Formula & Space group & System & Functional & Remark & Result \\
\hline
GaN & #186 & ordered alloy with In substituting for 1 of 2 Ga atoms, wurtzite, charge-neutral GaInN$_{2}$ supercell, space group P3m1, In occupying entire (0001) planes, uniaxial tension along [0001], other stress components relaxed & r2SCAN & - & lateral strain in the [2$\bar{1}$$\bar{1}$0] direction at 1% elongation -0.3 %; lateral strain in the [2$\bar{1}$$\bar{1}$0] direction at 2.5% elongation -0.6 %; lateral strain in the [2$\bar{1}$$\bar{1}$0] direction at 5% elongation -1.1 %; lateral strain in the [2$\bar{1}$$\bar{1}$0] direction at 7.5% elongation -1.5 %; lateral strain in the [2$\bar{1}$$\bar{1}$0] direction at 10% elongation -1.8 %; lateral strain in the [2$\bar{1}$$\bar{1}$0] direction at 12.5% elongation -1.9 % \\
SiClN(C(CH$_{3}$)(NCH$_{3}$))(CH$_{3}$) adsorbed on a nickel/silicon-terminated NiSi(111) slab & - & - & rev-vdW-DF2 & some starts fell apart, so it may be short-lived & net Bader charge of the adsorbate -1.67 e; ΔWF on adsorption, 1.16 nm² per adsorbate -0.57 eV; highest-frequency harmonic mode of the adsorbate 3025 cm-1 \\
beta-Si$_{3}$N$_{4}$ & #176 & point defect C$_{Si}$, charge +1, spin 1/2, about Cs symmetry, nucleus: Si with 4 N at 1.73 to 1.75 Å, 3.34 Å from the atom with the most spin, mean of 2 alike & PBEsol on HSE06 geometries & the isotropic part lacks core polarization & ²⁹Si a$_{iso}$ 3.26 MHz; A$_{dip}$(²⁹Si) (A∥ = A$_{iso}$ + 2A_dip) -0.47 MHz \\
cleavage of the Si–N bond of the silicon nitride cluster model Si(NH$_{2}$)$_{2}$(OH)-N(SiH$_{3}$)$_{2}$ by HF in aqueous solution & - & associative pathway, 3 additional explicit waters, etchant concentration 1 mol/L & LC-ωPBE-D3(BJ)/SMD//B3LYP-D4 & this method missed its lab check; in ωB97M-V/SMD it lies below a neighboring minimum, so is no barrier from that side & free energy of the H-transfer transition state TS4 relative to the isolated reactants at 25 °C -0.7 kJ/mol \\
elementary step CH$_{3}$NH* + * → CH$_{3}$N* + H* on Ir(111) & - & - & RPBE//rev-vdW-DF2 & not checked against measurements & reaction energy for separately adsorbed reactants and products -0.42 eV \\
isolated Tc⁰–Cs⁰ atom pair & - & zero of energy at infinitely separated atoms, lowest electronic state obtained & scalar-relativistic CCSD(T) & not checked against measurements & V(r = 1.4 Å) 52.59 eV; V(r = 1.5 Å) 34.71 eV; V(r = 1.6 Å) 22.70 eV; V(r = 1.8 Å) 9.215 eV; V(r = 2 Å) 3.636 eV; V(r = 2.2 Å) 1.512 eV \\
gas-phase reaction GaMe3 → GaMe2 + Me & - & - & CCSD(T)//PBE0-D3(BJ) & not checked against measurements & bond dissociation energy at 298 K (as an enthalpy) 319.2 kJ/mol \\
CH$_{3}$N(CH)CH$_{3}$(a) → CH$_{3}$N(C)CH$_{3}$(a) + H(a) on RhAl(110)-Al/Rh & - & - & rev-vdW-DF2 & - & TS C···H distance (bond cleavage) 1.46 Å; TS imaginary mode frequency with a frozen slab (absolute value) 611 cm-1; net charge on the adsorbate at the saddle point (Bader partitioning) -0.16 e; ZPE correction to E$_{a}$,fwd -0.14 eV \\
isolated Re⁰–Au⁰ atom pair & - & lowest-energy state found, separate α and β spatial orbitals & scalar-relativistic PBE0 & unlike r2SCAN's & difference between the numbers of majority- and minority-spin electrons at 1.4 Å 0.00; difference between the numbers of majority- and minority-spin electrons at 1.5 Å 0.00 \\
the Σ21 (111) twist grain boundary in fcc Ag & - & - & RPBE & not checked against measurements & work of separation per unit area 0.95 J m-2 \\
amorphous oxide of In and Zn in the atomic ratio 5:1 & - & H on metal at an O vacancy holding one H (charge +1) & LAK on r2SCAN geometries & such values missed their lab check, which had only other elements; a learned potential made the glass & ²H quadrupole coupling e²qQ/h (C_Q), average magnitude over 6 sites 0.053 MHz; smallest absolute ²H quadrupole coupling constant C_Q among 6 sites 0.041 MHz; max. absolute ²H QCC (C_Q, 6 sites) 0.081 MHz; spread (1 s.d.) in the absolute value of the nuclear quadrupole coupling constant C_Q of ²H among 6 sites 0.014 MHz \\
La2Ru3Ge5 & Ibam & r2SCAN structure, axes c < a < b & LAK & - & Sharvin conductance per unit area through the (001) plane 0.118 ×10¹⁵ S/m²; Sharvin conductance per unit area through the (100) plane 0.0883 ×10¹⁵ S/m²; Sharvin conductance per unit area through the (010) plane 0.0612 ×10¹⁵ S/m²; Sharvin conductance per unit area through the (110) plane 0.0817 ×10¹⁵ S/m²; Sharvin conductance per unit area through the (101) plane 0.116 ×10¹⁵ S/m²; Sharvin conductance per unit area through the (011) plane 0.110 ×10¹⁵ S/m² \\
monoclinic ZrO2 & P21/c & interstitial F next to interstitial H, charge 0, C1 symmetry, atom: the defect's H, with 1 O and 1 Zr as neighbours & r2SCAN & the structure may be metastable in r2SCAN & Einstein wavenumber ν̃_E in the stiffest direction with the remaining atoms held fixed 3502 cm-1; single-atom vibrational frequency along the axis of intermediate stiffness with all other atoms frozen 854 cm-1; ν̃_E (softest axis, all other atoms fixed) 748 cm-1 \\
aqueous oxidation of the Si-H bond of Si(OH)-H on an edge of a ten-atom cage cut from silicon and capped with H, as on a (100) face (a cluster model of silicon) by peracetic acid & - & 3 additional explicit water molecules, 1 M etchant, single-step oxidation, alternative to the lowest pathway found & ωB97M-V/SMD//B3LYP-D4 & this method missed its lab check; probably too high, as this functional overestimates saddles with a long O-O bond & ΔG‡ at 25 °C (maximum rise in G from the reactants or any prior minimum) 125.5 kJ/mol \\
thermal ALD RuAl film deposited on the Al-terminated RuAl(100) substrate by dosing Ru$_{3}$(CO)$_{12}$ before Al(CH$_{3}$CH(CH$_{2}$)CH$_{3}$)3 in each cycle & - & doses: 10 Pa for 2 s then 100 Pa for 10 s, with 5 s purges & a mean-field microkinetic model on rev-vdW-DF2 (worse than guessing on published processes) & this model missed its lab check; growth from the precursor alone may be false; the model has no sink for the precursor's carbon, so any that stays limits growth; no growth of RuAl, with solid Al2O3 favoured; that may be false, as this functional puts deposition too far uphill; the co-reactant alone keeps depositing its own metal & net GPC (Al, 300 °C) 0.00 atoms/nm²; net GPC (Ru, 300 °C) 0.00 atoms/nm² \\
the gas-phase dissociative electron attachment e⁻ + SiF4(NH3) → SiF3(NH3)⁻ (as loosely held pieces) + F & - & - & B2GP-PLYP-D3(BJ)//ωB97X-D3(BJ) & not checked against measurements & thermochemical threshold at 0 K 4.64 eV \\
stepped H-terminated 4H-SiC(0001) surface with bilayer-high steps & - & reaction SiH2(g) + H* → SiH3* (insertion in a surface bond) at a surface C atom at a step's edge, surface supercell of 2.62 nm² & r2SCAN+rVV10 & not checked against measurements; a barrierless path may exist & E$_{a}$ (relative to the adsorbed state) 0.60 eV; reverse barrier 2.73 eV; effective energy barrier (largest climb from any state to any later state on the path) 0.60 eV \\
H$_{3}$PO$_{4}$-mediated hydrolytic Ge–Ge scission of GeH$_{2}$(GeH$_{3}$)-GeH$_{3}$, a cluster model for germanium, in water & - & direct mechanism with no adduct intermediate, 3 additional explicit waters, etchant concentration 1 mol/L & LC-ωPBE-D3(BJ)/SMD//B3LYP-D4 & this method missed its lab check; in ωB97M-V/SMD it lies below a neighboring minimum, so is no barrier from that side & ΔG of TS2 vs. separated reactants (H transfer, 25 °C) 163.9 kJ/mol \\
cleavage of the Si-N bond in Si(NHSiH$_{3}$)$_{2}$F-NHSiH$_{3}$ (a Si3N4 model cluster) by aqueous F⁻ & - & associative pathway, 3 additional explicit waters, etchant concentration 1 mol/L & LC-ωPBE-D3(BJ)/SMD//B3LYP-D4 & this method missed its lab check & Gibbs free energy change for forming the third intermediate (adduct) from the isolated reactants at 25 °C 54.8 kJ/mol; ΔG$_{IM4}$ relative to the sum of the isolated reactants (adduct, T = 25 °C) 56.3 kJ/mol; TS4 Gibbs energy ΔG referenced to the separate reactants at 25 °C (Si–N bond rupture) 59.7 kJ/mol; Gibbs free energy of the product complex relative to the separated reactants at 25 °C -10.8 kJ/mol \\
cleavage of the Y–O bond by aqueous F⁻ in the Y(OH)F(H$_{2}$O)-OY(OH)$_{2}$(H$_{2}$O) cluster model of Y$_{2}$O$_{3}$ & - & explicit solvation by 3 further H2O, 1 mol dm⁻³ etchant, mechanism in which the metal first coordinates the new ligand & ωB97M-V/SMD//B3LYP-D4 & this method missed its lab check; the change with temperature is unreliable; the metal has fewer neighbors than in many solids, so may react far more easily than its film; the metal may hold too few waters; ωB97M-V's barriers on metals are below measured ones; forms with a further bridge, which can be much lower, were left out & ΔG‡ at 80 °C (maximum rise in G from the reactants or any prior minimum) 46.6 kJ/mol; log10(k$_{Eyring}$/s⁻¹) per bond at 80 °C with 1 mol/L etchant 6.0 \\
Si2N2O & Cmc21 & C on N's site next to a vacancy of O, charge +2, spin 1/2, about C1 symmetry, nucleus: N with 3 Si at 1.71 to 1.74 Å, 2.84 Å from the atom with the most spin & PBEsol on HSE06 geometries & - & ¹⁴N isotropic hyperfine coupling constant 6.06 MHz; ¹⁴N anisotropic hyperfine constant b (A∥ = a + 2b) 2.07 MHz; C$_{Q}$(¹⁴N) -1.93 MHz; integrated spin magnetization in the atom's Voronoi volume 0.040 electrons \\
amorphous InGaZnO4 & - & O atom (bonded to 1 In, 1 Ga and 2 Zn; 3.54 Å from the defect) at interstitial H (charge -1; as H on metal; nearest metals Ga at 1.6 Å, Zn at 1.8 Å, Zn at 2.9 Å, Zn at 3.2 Å and Zn at 3.3 Å) & r2SCAN & such values missed their lab check; a learned potential made the glass; the structure isn't a minimum in HSE06; usually not the lowest form at this charge & ¹⁷O NMR quadrupolar coupling parameter C_Q 2.46 MHz; quadrupolar asymmetry parameter η$_{Q}$ 0.88 \\
polar orthorhombic (Pca21) ZrO2 with Al on 3.12% of the cation sites, Sc on 3.12% of the cation sites and compensating vacancies on 1.56% of the O sites & - & stress-free, one quasi-random Zr30AlScO63 cell, single domain, axis 1 the long one and 3 along the polarization as counted from fluorite & HSE06 & not checked against measurements & elastic stiffness coefficient c44 (Voigt notation) 74 GPa; elastic stiffness coefficient c55 (Voigt notation) 64 GPa; elastic stiffness coefficient c66 (Voigt notation) 101 GPa \\
Al$_{3}$Sc (L12, Cu3Au structure type), Σ5 (210)[001] symmetric tilt GB, Ru on Al site & - & one Al atom replaced by solute per 1.12 nm² of GB, 1.9 Å from the boundary plane & r2SCAN & not checked against measurements & energy change on moving the solute from a substitutional site in bulk Al$_{3}$Sc to the segregation site -0.95 eV \\
clean Si(001)-2×1, strained by +1.5% in its plane & - & reaction N (adatom) + Si (top layer) → N (top layer) + Si (adatom) (incorporation of an adatom), 2.44 nm² cell & HSE06-D3(BJ)//r2SCAN+rVV10 & not checked against measurements; a bare dimer is flat rather than buckled in some state; its electronic state is in doubt; on this stretched face a flat dimer may be lower & reaction energy for incorporation (negative = exothermic) 0.03 eV \\
WF$_{6}$* + SiCl$_{3}$* → WF$_{5}$* + SiCl$_{3}$F* step on the (112) surface of tetragonal WSi$_{2}$ with Si termination & - & - & harmonic transition-state theory on RPBE//rev-vdW-DF2 & a much lower path may exist; further bonds break past the saddle & log10 of the site-normalized forward rate constant in s⁻¹ at unit coverages, 200 °C -8.4; log10 of the site-normalized forward rate constant in s⁻¹ at unit coverages, 300 °C -4.8; log10 of the site-normalized forward rate constant in s⁻¹ at unit coverages, 400 °C -2.3; log10 k$_{b}$ (s⁻¹ per site, unit coverages) at 300 °C -2.8 \\
C & #227 & compressive loading in the [111] direction, uniaxial stress state & r2SCAN & - & interatomic distance of the C-C neighbours stretched most by the load at 22% strain in compression 1.526 Å; interatomic distance of the C-C neighbours stretched most by the load at 24% strain in compression 1.532 Å; interatomic distance of the C-C neighbours stretched most by the load at 26% strain in compression 1.544 Å; interatomic distance of the C-C neighbours stretched most by the load at 27.2% strain in compression 1.561 Å; interatomic distance of the C-C neighbours stretched most by the load at 27.7% strain in compression 1.568 Å; interatomic distance of the C-C neighbours stretched most by the load at 28% strain in compression 1.574 Å \\
gaseous CI3 & - & name: triiodomethyl radical & binary-encounter-Bethe (BEB) theory on Hartree-Fock orbitals with an ωB97M-V threshold & not checked against measurements & maximum total ionisation cross section by electron impact 17.1 Å²; electron energy at the ionization cross section maximum 56 eV \\
α-quartz SiO$_{2}$ & - & point defect Cu$_{Si}$ & r2SCAN & - & shortest Cu–O bond length, q = +1 1.80 Å; Cu off-site displacement, q = +1 0.04 Å; shortest Cu–O bond length, q = -1 1.82 Å; Cu off-site displacement, q = -1 0.21 Å; shortest Cu–O bond length, q = -2 1.86 Å; Cu off-site displacement, q = -2 0.30 Å \\
amorphous In-Ga oxide (In:Ga = 2:1) & - & O atom (bonded to 4 In; 3.03 Å from the defect) at an O vacancy holding one H (charge +1; as H on metal; the missing O was bonded to 2 In and 1 Ga; nearest metals Ga at 1.9 Å, In at 2.0 Å, In at 2.1 Å, Ga at 3.4 Å and In at 3.6 Å) & HSE06 on r2SCAN geometries & such values missed their lab check; a learned potential made the glass & ¹⁷O NMR quadrupolar coupling parameter C_Q 2.48 MHz \\
gaseous Ru(NH2)2(tmm)(CO)2 & - & tmm: trimethylenemethane & ωB97M-V//ωB97X-D3(BJ) & a species has a lower, rearranged form & ground-state multiplicity 3 \\
gas-phase DEA reaction NbCl$_{5}$(PH$_{3}$) + e⁻ → NbCl$_{4}$(PH$_{3}$) + Cl⁻ & - & - & ωB97M-V//ωB97X-D3(BJ) & not checked against measurements & thermochemical threshold at 0 K -0.83 eV \\